{"formula": "(101) face of α-cristobalite (SiO₂) bearing 4.9 chlorine atoms per square nanometer", "case": "(dimethylamino)trimethylsilane adsorbed, 1.63 nm² periodic slab model", "xc": "r²SCAN+rVV10", "change in the cell's dipole moment on adsorption (positive if its positive end points outward) [e Å]": 0.04, "zero-point vibrational energy correction to E_ads [eV]": 0.01, "harmonic adsorption entropy at 250 °C and 1 bar [J/(mol K)]": -161}
{"formula": "OH/NH-covered β-Si₃N₄(0001), with 6.0 OH nm⁻² and 6.0 NH nm⁻²", "case": "MoO2Br2 adsorbed, 1.50 nm² periodic slab model", "xc": "r²SCAN+rVV10", "remark": "the slab has a lower form", "change in the cell's dipole moment on adsorption (positive if its positive end points outward) [e Å]": 0.20, "zero-point vibrational energy correction to E_ads [eV]": 0.01, "harmonic adsorption entropy at 250 °C and 1 bar [J/(mol K)]": -193}